Simulation summary

| Compound | Symmetry | Method | Theoretical band gap Eg [eV] |
|---|---|---|---|
| Al1 F5 K1 Rb1 | Pmmm | DD-RSH-CAM+SOC | 13.47 |